Co2AlSi2 [P-3m1], Sb dopant on an Al site, 1 of 6 replaced by HSE (remark: doubtful: it includes the strain energy of another functional's geometry) → substitutional energy 2.29 eV